According to G0W0@r2SCAN, thortveitite-type Ca2As2O7 has a calculated band gap by G0W0 of 6.98 eV.

At the RPBE level, the (001) surface of Zr4Ni3Rh in Pmm2 shows an adsorption energy of H by RPBE of -0.66 eV, an adsorption energy of CO by RPBE of -1.64 eV and an adsorption energy of H less that of CO by RPBE of 0.98 eV.